DFT results

InGaZnO$_{4}$ with an amorphous structure, O atom (neighbours Ga at 1.82 Å (which has 4 O), Zn at 1.92 Å (4 O), Zn at 2.01 Å (4 O); 3.04 Å from the defect) at an O vacancy holding two H (charge 0; as two H on metals; the missing O was bonded to 1 Ga and 3 Zn; nearest metals Zn at 1.7 Å, Zn at 1.9 Å, Zn at 2.5 Å, Ga at 3.1 Å and In at 3.4 Å)
functional: LAK ΔSCF on r2SCAN geometries
remark: not checked against measurements; a learned potential made the glass
core-level O 1s binding-energy shift (relative to its element's mean in the defect-free film): -0.39 eV